Within HISS, the (110) surface of ZnPo [F-43m] (6.7 Å film) is found to have an ionization potential (IP) of 5.45 eV.
Within PBEsol, a neutral Va_Pd center (site 2 of 3) in LaPd6Cu6 [No. 12] (supercell of 26 atoms) is found to have a mean density of states in a window of roughly ±0.4 eV centred on EF of 0.331 states/eV per atom.
A Mo_Pt center in L10 NiPt (1-in-16 replacement) was studied in PBEsol, where its mean density of states in a window of roughly ±0.4 eV centred on EF equals 1.522 states/eV per atom, its spin polarization P close to the Fermi level equals -16.41 % and its maximum site-projected spin moment equals 0.409 Bohr magnetons.
Within PBEsol, a Si_C center (next to 3 Mo and 3 Ti) in TiMo3C2N2 [No. 156] (1-in-8 replacement) is found to have a mean density of states in a window of roughly ±0.4 eV centred on EF of 0.451 states/eV per atom, a spin polarization P close to the Fermi level of -2.21 %, a cell spin magnetic moment of 0.731 Bohr magnetons and a maximum site-projected spin moment of 0.108 Bohr magnetons.